harmonic transition-state theory on r2SCAN+rVV10//rev-vdW-DF2 predicts that the surface reaction CF2C(O)CHC(CF)O* → CC(O)CHC(CF2)O* + F* over η2-CuAl(001) (Al/Cu termination, b < c < a setting) (remark: the same calculation in rev-vdW-DF2 missed its lab check on barriers) has a log10(kf/s⁻¹) at 200 °C of 8.9, a log10(kf/s⁻¹) at 300 °C of 9.6, a log10(kf/s⁻¹) at 400 °C of 10.2 and a log10 of the reverse rate coefficient in s⁻¹ per surface site at 300 °C, for unit coverages of the reacting species of -13.7. PBE0-D3(BJ)//ωB97X-D3(BJ) predicts that an intermediate in the gas-phase ligand-exchange reaction RhH2F4 + AlH3 → RhH3F3 + AlH2F (quartet, whose only reacting bonds are the old Rh-F and the new Al-F) (remark: not checked against measurements; a species has a lower, rearranged form; a species is a high-lying quartet, not what would really form) has a ΔH(298 K) relative to separated reactants of -177.5 kJ mol⁻¹. r²SCAN gives the (C_{N}–V_{N}) defect complex in wurtzite aluminum nitride (space group P63mc) (charge 0, Cs symmetry, atom: the defect's C, with 4 Al as neighbours) an on-site force constant along the stiffest axis (all other atoms fixed) of 28.9 eV/Å², a self-force constant along the middle principal axis with the rest of the lattice frozen of 26.6 eV/Å² and a self-force constant along the softest principal axis with the rest of the lattice frozen of 19.2 eV/Å². DD-PBE0 on HSE06 geometries gives Co on Ti's site in rutile TiO2 (space group P42/mnm) (charge -1, spin 2, about D2h symmetry, nucleus: O with 2 Ti at 1.90 Å and 1 Co at 2.01 Å, 2.01 Å from the atom with the most spin, mean of 4 alike) (remark: the ground state is unsure) an isotropic hyperfine parameter a for ¹⁷O of -12.8 MHz, an electron–nuclear dipolar coupling constant T for ¹⁷O (A∥ = A_iso + 2T) of -3.11 MHz, a nuclear quadrupole coupling constant of ¹⁷O of -1.81 MHz and a Voronoi atomic spin population ρ of 0.115 electrons. PBEsol on r2SCAN geometries predicts that rhodium interstitial in amorphous ZrSiO4 (charge 0, mean over cells' lowest sites) (remark: not checked against measurements; a learned potential made the glass) has a solution energy relative to bulk Rh of 2.82 eV and an incorporation energy relative to an isolated Rh atom of -3.85 eV. rev-vdW-DF2 predicts that an ordered monolayer of the sulfonic acid C6H6O3S (R-SO3H → RSO3* + H*, R = phenyl, H* on a surface anion) on uncovered (10-10) surface of hexagonal wurtzite-type ZnO (2.39 molecules per nm², 2 per cell) (remark: not checked against measurements) has a ΔE_rxn per molecule (vs uncoated surface + gas, negative if favourable) of -2.95 eV and a reaction energy per unit area relative to the uncoated surface and gas-phase molecules (negative = favorable) of -7.0 eV/nm². PBEsol on r2SCAN+rVV10 geometries gives a free-standing (101) slab of tetragonal (P42/nmc) ZrO2 with 6 cation layers (indexed on a 3.6 × 3.6 × 5.2 Å cell, with 2 H2O taken up on each face, doped with 1 Si for Zr per 45 Å² cell, dopants in the outermost cation layer) (remark: the same calculation in r2SCAN+rVV10 missed its lab check) a dopant segregation energy referenced to the film's central layers (negative when segregation is favoured) of -0.753 eV per Si. PBEsol predicts that the band of the rock of CH3 bonded to O (4 modes per cell) at the reacting site after the step N-H* + Si(nPr)(OMe)3 → N-Si(nPr)(OMe)2* + MeOH on β-phase Si3N4 (0001) surface with areal densities of 6.0 NH2/nm² and 6.0 NH/nm² (1.5 nm² cell) (remark: not checked against measurements; the product may have lower forms; rough, from few k-points) has an infrared intensity per cell, sum of the two in-plane polarizations of 120 km/mol. r²SCAN predicts that an In atom (with a share of the trapped electrons; neighbours O at 2.14, 2.19, 2.24 and 2.38 Å; nearest metal Zn at 2.84 Å; 1.81 Å from the defect) at an O vacancy holding one H (charge -1; as H on metal; the missing O was bonded to 2 In and 2 Zn; nearest metals Zn at 1.8 Å, In at 1.8 Å, Zn at 2.3 Å, In at 2.3 Å and Zn at 3.3 Å) in a-In-Zn-O (cation ratio In:Zn = 2:1) (remark: such values missed their lab check, which had only other elements; a learned potential made the glass; the structure isn't a minimum in HSE06; it may ionize in a larger cell; metals trap two of the electrons, and in HSE06 such forms are almost never as stable as charge +1) has a nuclear quadrupole interaction constant C_Q(¹¹⁵In) of 282 MHz and a ηQ of 0.43. harmonic transition-state theory on RPBE//rev-vdW-DF2 gives the reaction Ru(cymene)(tmm)* → Ru(cyclo[C(C(CH3)2)CHCHC(CH3)CHCH])(tmm)* + H* on Ru(0001) precovered with 5.0 O per nm² (1.59 nm² cell, cymene: p-cymene, tmm: trimethylenemethane) (remark: any barrier to entering the layer is left out; may be too fast, as any rise to the separated fragments isn't counted) a log10(sr) at 300 °C, with sr the reactive sticking coefficient without blocking by the layer of -23.9. rev-vdW-DF2 gives the splitting of surface-bound MoF3 into surface-bound MoF2 and one fluorine adatom on the molybdenum/silicon-terminated (110) face of tetragonal MoSi2 (remark: this method puts whole depositions too far uphill) a ΔrE for separately adsorbed species of 0.12 eV. PBEsol ΔSCF on r2SCAN+rVV10 geometries predicts that an F atom (in F2S, which has no bond to the surface; bonded to S; one of 2 alike) of reacted SF4 (split into F2S (with no bond to the surface) and 2 × F (on Si)) on Cl/Si(100)-(2×1) (1 ML, one Cl per dimer atom) (coverage 0.85 per nm²) (remark: its lab check passed, but had no case like this; other products may be lower; less sure, as electrons probably drifted into a level that the hole pulls down) has a binding energy Eb of the fluorine 1s level with respect to the vacuum level of the surface without adsorbates (calibrated to one measured line) of 691.90 eV. r2SCAN+rVV10 gives one H2O molecule in vitreous Na2Si2O5 (at one cell's lowest site, centred 1.42 Å from the nearest atom of the undisturbed glass, closest contact H to O 1.56 Å, at rest) (remark: a learned potential made the glass; bonds of the glass change; for the intact gas, which may also react with the glass) a maximum guest harmonic frequency in the frozen-host approximation of 3130 1/cm, a 2nd highest harmonic frequency of the guest (host atoms fixed) of 2630 1/cm, a 3rd highest harmonic frequency of the guest (host atoms fixed) of 1650 1/cm, a 4th highest harmonic frequency of the guest (host atoms fixed) of 1090 1/cm, a 5th highest harmonic frequency of the guest (host atoms fixed) of 1000 1/cm and a 6th highest harmonic frequency of the guest (host atoms fixed) of 810 1/cm. LAK on r2SCAN geometries gives an O atom (bonded to 1 Ga and 2 Zn; 2.98 Å from the defect) at an O vacancy holding one H (charge -1; as H on metal; the missing O was bonded to 1 Ga and 3 Zn; nearest metals Ga at 1.6 Å, Zn at 1.8 Å, Zn at 2.1 Å, Zn at 2.7 Å and Ga at 3.2 Å) in a-Ga-Zn-O (cation ratio Ga:Zn = 1:5) (remark: such values missed their lab check; a learned potential made the glass; metals trap two of the electrons, and in HSE06 such forms are almost never as stable as charge +1) an oxygen-17 quadrupolar coupling C_Q of 4.33 MHz. PBEsol gives Ta diffusing interstitially in cubic yttria (path: the lowest for long-range travel, charge +2) (remark: a change of spin could lower the barrier; the supercell may bias an open shell's anisotropy; not checked against measurements) a biaxial strain sensitivity of the activation energy for migration, (001) plane, tension positive, signed minimum over orientations of -195 meV/%, a dE_m/dε for in-plane biaxial strain, (001) plane (ε > 0 in tension, max. over orientations) of 123 meV/%, a smallest signed change in migration barrier per unit tensile strain over all orientations, uniaxial stress along [110] of -172 meV/% and a (∂Em/∂ε)_max over orientations, uniaxial stress along [110], tension positive of 89 meV/%. HSE06 on r2SCAN geometries gives an O atom (bonded to 2 In and 2 Zn at 1.92 to 2.24 Å) in amorphous phase of In-Ga-Zn-O with 10:1:1 cation stoichiometry (defect-free, quenched sample 6) (remark: such values missed their lab check; a learned potential made the glass) an oxygen-17 quadrupolar coupling C_Q of 1.59 MHz. RPBE//rev-vdW-DF2 predicts that the fragmentation of adsorbed CHCHCHCHC into CHCHCH and CHC adspecies on Si-terminated Mo5Si3(110) has an activation barrier relative to the adsorbed reactant of 1.27 eV. r2SCAN + harmonic transition-state theory predicts that an added hydrogen atom in amorphous Ti47N33O20 (mean over cells, no tunneling) (remark: not checked against measurements; for H in metallic glasses such barriers are mostly above the measured ones; a learned potential made the glass; may be off by several orders of magnitude) has a log10 diff. coeff. (m²/s) at 25 °C of -35.2, a log10 diff. coeff. (m²/s) at 100 °C of -29.4 and a log10 diff. coeff. (m²/s) at 400 °C of -19.0. harmonic transition-state theory on rev-vdW-DF2 gives the reaction Co(acac)2* → Co(CH3C(O)CHC(CH2)O)(acac)* + H* on Co/Si-terminated CoSi(100) precovered with 5.1 CH3 per nm² (1.56 nm² cell, acac: acetylacetonate) (remark: this method missed its lab check on clean surfaces' barriers; may be too fast, as any rise to the separated fragments isn't counted) a log10(kf/s⁻¹) at 200 °C of 1.5, a log10(kf/s⁻¹) at 300 °C of 3.0 and a log10(kf/s⁻¹) at 400 °C of 4.1. r²SCAN gives (111) cleavage of AuCu (space group P4/mmm) (L10 structure, cut between atomic planes 2.23 Å apart, with Cu and Au outermost on both sides) a decohesion stress at 1.4 Å opening without atomic relaxation of 7.48 GPa, a decohesion stress at 1.9 Å opening without atomic relaxation of 4.21 GPa, a decohesion stress at 2.6 Å opening without atomic relaxation of 1.74 GPa and a decohesion stress at 3.6 Å opening without atomic relaxation of 0.47 GPa. binary-encounter-Bethe (BEB) theory on G0W0 levels//ωB97X-D3(BJ) predicts that gaseous Ir(CO)(PF3) (name: carbonyl(trifluorophosphine)iridium) (remark: not checked against measurements) has a total electron-impact ionization cross section Q_ion(10 eV) of 0.512 Å², a total electron-impact ionization cross section Q_ion(12 eV) of 1.64 Å², a total electron-impact ionization cross section Q_ion(15 eV) of 3.22 Å², a total electron-impact ionization cross section Q_ion(20 eV) of 5.90 Å², a total electron-impact ionization cross section Q_ion(30 eV) of 10.5 Å² and a total electron-impact ionization cross section Q_ion(50 eV) of 14.6 Å². PBEsol at r2SCAN's lattice predicts that the (N_{O}–Zn_{In}) defect complex in bixbyite indium(III) oxide (space group Ia-3) (charge +4, C1 symmetry, local vibrational mode: the highest of 4 found about its light atoms) (remark: its lab check passed, but had no case like this; the defect has a further local mode, which wasn't calculated) has a harmonic wavenumber of 1325 1/cm. ωB97M-V//ωB97X-D3(BJ) gives the gas-phase dissociation Sc(NMe2)2(OH) → Sc(NMe2)(OH) + NMe2 (remark: not checked against measurements) a bond dissociation energy D_0 of 3.73 eV. HSE06 predicts that an O vacancy with added F near the interface of SiO2 on the polar faces of 4H-SiC (5.0 Å into the amorphous SiO2 from interface 1, the Si face, (0001), of 4H-SiC against SiO2) (remark: one site in one model; this method missed its lab check) has an isotropic HFCC (29Si) of the atom with the largest spin population, charge state 0 of -1112.8 MHz.